First-principles data

RPBE-D3//r2SCAN+rVV10 gives CoCp2 adsorbed on 4H-SiC(0001), with one H on each top Si atom (molecularly adsorbed at 1.02 per nm²) (remark: not checked against measurements; the gap nearly closes, so it's sensitive to the cell and method) an adsorption energy (negative if bound) of -0.35 eV.
RPBE//rev-vdW-DF2 gives Ni(PF3)4 on Ni/Si-terminated NiSi(111) in the presence of preadsorbed CH3 (3.9 × 10¹⁴ cm⁻²) (lateral cell area: 1.54 nm²) (remark: the same calculation in rev-vdW-DF2 missed its lab check on clean surfaces) an adsorption energy (negative if bound) of 0.26 eV and a change in adsorption energy from the clean surface (positive if weaker) of 0.01 eV.
rev-vdW-DF2 gives SiH3N(CH3)2 on Si-terminated tetragonal WSi2(112) with 12.9 preadsorbed O atoms per nm² (lateral cell area: 1.24 nm²) (remark: this method missed its lab check on clean surfaces; the surface itself rearranges; may include a further rebuilding of the surface) an adsorption energy (negative if bound) of -1.48 eV and a change in adsorption energy from the clean surface (positive if weaker) of -0.16 eV.
ωB97M-V//r2SCAN+rVV10 predicts that SiF4 adsorbed on Si(110)-(1×1)-H with monolayer H termination of the top Si atoms (molecularly adsorbed at 0.80 per nm²) (remark: not checked against measurements) has an adsorption energy (negative if bound) of -0.20 eV.
RPBE//rev-vdW-DF2 predicts that MoHCp(CO)3 adsorbed on Mo(110) precovered with 9.1 CO per nm² (1.75 nm² cell) (remark: the same calculation in rev-vdW-DF2 missed its lab check on clean surfaces) has an adsorption energy (negative if bound) of -0.59 eV.
optB88-vdW//rev-vdW-DF2 predicts that Co(EtCp)2 adsorbed on Si-terminated CoSi2(111) precovered with 4.0 CH3 per nm² (lateral cell area: 1.49 nm²) (remark: the same calculation in rev-vdW-DF2 missed its lab check on clean surfaces; includes a transfer of charge that depends on the cell, and is probably overstated) has an adsorption energy (negative if bound) of -1.52 eV and a change in adsorption energy from the clean surface (positive if weaker) of 0.42 eV.
optB88-vdW//rev-vdW-DF2 gives Ir(acac)3 adsorbed on Al-precovered Ir(111) (11.2 Al/nm²) (1.61 nm² cell, acac: acetylacetonate) (remark: the same calculation in rev-vdW-DF2 missed its lab check on clean surfaces; the surface itself rearranges; the layer rearranges into a higher form than its reference, and a lower one may exist; the search may have missed a lower arrangement of the layer) an adsorption energy (negative if bound) of -3.85 eV and a change in adsorption energy from the clean surface (positive if weaker) of -1.64 eV.
r2SCAN+rVV10//rev-vdW-DF2 predicts that adsorbed SiH4 on the mixed Co/Si-terminated (100) surface of CoSi with an ethylcyclopentadienyl (EtCp) precoverage of 1.9 per nm² (lateral cell area: 1.56 nm²) (remark: the same calculation in rev-vdW-DF2 missed its lab check on clean surfaces; it may split as it lands; the slab's lower magnetic state isn't used) has an adsorption energy (negative if bound) of -1.38 eV.
RPBE//rev-vdW-DF2 gives Si2H6 adsorbed on Si-terminated C54-TiSi2(111) precovered with 3.9 (Cp) per nm² (1.82 nm² cell) (remark: the same calculation in rev-vdW-DF2 missed its lab check on clean surfaces; the layer has a lower arrangement that the search missed) an adsorption energy (negative if bound) of 0.26 eV.
r2SCAN+rVV10//rev-vdW-DF2 predicts that CH3 adsorbed on Al-terminated Al3Ta(110) precovered with 9.3 C per nm² (lateral cell area: 1.4 nm²) (remark: the same calculation in rev-vdW-DF2 missed its lab check on clean surfaces; the surface itself rearranges; the layer rearranges into a lower form than its reference; the layer has a lower arrangement that the search missed; the search may have missed a lower arrangement of the layer; may include a further rebuilding of the surface) has an adsorption energy (negative if bound) of -2.62 eV.
RPBE//rev-vdW-DF2 predicts that CH3* on Si-terminated IrSi(011) (b < a < c) at a preadsorbed Si coverage of 7.6 nm⁻² (lateral cell area: 1.57 nm²) (remark: the same calculation in rev-vdW-DF2 missed its lab check on clean surfaces) has an adsorption energy (negative if bound) of -2.35 eV and a change in adsorption energy from the clean surface (positive if weaker) of -0.05 eV.
r2SCAN+rVV10//rev-vdW-DF2 predicts that MoOCl4 adsorbed on Si-terminated tetragonal MoSi2(112) precovered with 3.2 N(CH3)2 per nm² (lateral cell area: 1.24 nm²) (remark: the same calculation in rev-vdW-DF2 missed its lab check on clean surfaces) has an adsorption energy (negative if bound) of -3.17 eV.
RPBE//rev-vdW-DF2 gives I* on Al-terminated Al3Ti(110) with C preadsorbed at a coverage of 10.7 nm⁻² (lateral cell area: 1.4 nm²) (remark: the same calculation in rev-vdW-DF2 missed its lab check on clean surfaces; the surface itself rearranges; the layer rearranges into a lower form than its reference; the layer has a lower arrangement that the search missed; may include a further rebuilding of the surface) an adsorption energy (negative if bound) of -3.25 eV.
rev-vdW-DF2 gives Sc(acac)3 adsorbed on Al/Sc-terminated Al3Sc(111) precovered with 4.9 CH3 per nm² (2.03 nm² cell, acac: acetylacetonate) (remark: this method missed its lab check on clean surfaces) an adsorption energy (negative if bound) of -1.45 eV.
r2SCAN+rVV10 predicts that CpZr(NMe2)3 adsorbed on clean Al(111) (molecularly adsorbed at 0.91 per nm²) (remark: this method missed its lab check; partly dissociated, with a bond stretched by over 18%) has an adsorption energy (negative if bound) of -1.18 eV.
rev-vdW-DF2//r2SCAN+rVV10 predicts that dicobalt hexacarbonyl tert-butylacetylene adsorbed on hydroxylated β-Ga2O3(010), with 5.8 terminal OH and 5.8 bridging OH per nm² (coverage 0.73 per nm², intact) (remark: not checked against measurements) has an adsorption energy (negative if bound) of -0.75 eV.
r2SCAN+rVV10//rev-vdW-DF2 gives Al(N(CH3)2)3 adsorbed on Al-terminated θ-CuAl2(001) precovered with 2.2 hfac per nm² (1.83 nm² cell, hfac: hexafluoroacetylacetonate) (remark: the same calculation in rev-vdW-DF2 missed its lab check on clean surfaces; the surface itself rearranges; the layer rearranges into a higher form than its reference, and a lower one may exist; the layer has a lower arrangement that the search missed; the search may have missed a lower arrangement of the layer) an adsorption energy (negative if bound) of -1.77 eV.
rev-vdW-DF2//r2SCAN+rVV10 predicts that the O3/anatase TiO2(001) adsorption system with a bare substrate (molecularly adsorbed at 0.78 per nm²) (remark: the real surface's reconstruction is left out; the surface is metastable, as it has a lower form; at best metastable, as a reacted form is lower in r2SCAN+rVV10; a bond of the surface opens) has an adsorption energy (negative if bound) of -1.08 eV.
r2SCAN+rVV10 predicts that MeOH adsorbed on diamond(111), with one H on each top C atom (molecularly adsorbed at 1.14 per nm²) (remark: not checked against measurements) has an adsorption energy (negative if bound) of -0.20 eV.
optB88-vdW//rev-vdW-DF2 gives RuH2(PF3)4(ads) on RuAl(100) (Al-term., 2.5 CH3/nm² preadsorbed) (lateral cell area: 1.61 nm²) (remark: the same calculation in rev-vdW-DF2 missed its lab check on clean surfaces; an adsorbed state may be short-lived) an adsorption energy (negative if bound) of -1.04 eV.
r2SCAN+rVV10 predicts that SiF4 on Ge(100)-(2×1) where every dimer carries one OH on one atom and one H on the other, the OH always on the same side of the row (molecularly adsorbed at 0.78 per nm²) (remark: not checked against measurements) has an adsorption energy (negative if bound) of -0.69 eV.
r2SCAN+rVV10//rev-vdW-DF2 predicts that NO on Rh(111) in the presence of preadsorbed acac (1.9 ligands/nm²) (1.57 nm² cell, acac: acetylacetonate) (remark: the same calculation in rev-vdW-DF2 missed its lab check on clean surfaces; the slab's lower magnetic state isn't used) has an adsorption energy (negative if bound) of -2.83 eV.
rev-vdW-DF2//r2SCAN+rVV10 predicts that OH adsorbed on bare β-Si3N4(10-10) (coverage 0.76 per nm², intact) (remark: not checked against measurements) has an adsorption energy (negative if bound) of -5.65 eV.
RPBE//rev-vdW-DF2 gives atomic Cl adsorbed on Si-terminated MnP-type RhSi(011) (axes b < a < c) precovered with 4.4 PF3 per nm² (lateral cell area: 1.58 nm²) (remark: the same calculation in rev-vdW-DF2 missed its lab check on clean surfaces) an adsorption energy (negative if bound) of -2.67 eV and a change in adsorption energy from the clean surface (positive if weaker) of 0.62 eV.
rev-vdW-DF2 gives Ni(iPr-amd)2 adsorbed on Al-terminated Ni2Al3(10-11) (iPr-amd: N,N'-diisopropylacetamidinate) (remark: this method missed its lab check; some starts fell apart, so it may be short-lived) an adsorption energy (negative if bound) of -5.19 eV and a formation energy (against Ni(s), CH4(g), NH3(g) and H2(g)) of 9.80 eV.
ωB97M-V//r2SCAN+rVV10 gives ZrCp(NMe2)3 adsorbed on a free monolayer of WS2 (molecularly adsorbed at 0.72 per nm²) (remark: not checked against measurements) an adsorption energy (negative if bound) of -0.92 eV.
optB88-vdW//rev-vdW-DF2 predicts that SiH2I2 adsorbed at 5.7 Cl nm⁻² precoverage on the Ni-terminated δ-Ni2Si(100) surface (axes b<a<c) (lateral cell area: 1.05 nm²) (remark: the same calculation in rev-vdW-DF2 missed its lab check on clean surfaces; an adsorbed state may be short-lived; it may split as it lands) has an adsorption energy (negative if bound) of -1.49 eV.
RPBE-D3//r2SCAN+rVV10 gives SiHCl3 on F-functionalized α-cristobalite SiO2(101) (4.9 F per nm²) (molecularly adsorbed at 0.61 per nm²) (remark: not checked against measurements) an adsorption energy (negative if bound) of -0.32 eV.
rev-vdW-DF2 predicts that NiCp(NO) adsorbed on Al/Ni-terminated NiAl(110) precovered with 4.3 C2H5 per nm² (0.94 nm² cell) (remark: this method missed its lab check on clean surfaces; the layer rearranges into a higher form than its reference, and a lower one may exist) has an adsorption energy (negative if bound) of -1.67 eV and a change in adsorption energy from the clean surface (positive if weaker) of 0.43 eV.
RPBE//rev-vdW-DF2 predicts that AlH2(dmap) adsorbed on Al/Cu-terminated η2-CuAl(001) (axes b < c < a) (dmap: 1-dimethylamino-2-propoxide) (remark: the same calculation in rev-vdW-DF2 missed its lab check) has an adsorption energy (negative if bound) of -1.43 eV and a formation energy (against Al(s), CH4(g), H2O(g), NH3(g) and H2(g)) of 3.66 eV.
r2SCAN+rVV10 predicts that B2H6 adsorbed on amorphous HfO2 with 6.7 F per nm² (coverage 0.84 per nm², intact) (remark: not checked against measurements; one small patch, and a learned potential made the glass; the surface is metastable, as it has a lower form) has an adsorption energy (negative if bound) of -0.57 eV.
rev-vdW-DF2//r2SCAN+rVV10 predicts that hexafluorobutadiene adsorbed on Si0.5Ge0.5(100)-(2×1), with one Cl on each dimer atom (molecularly adsorbed at 0.82 per nm²) (remark: not checked against measurements; one random arrangement of the alloy) has an adsorption energy (negative if bound) of -0.26 eV.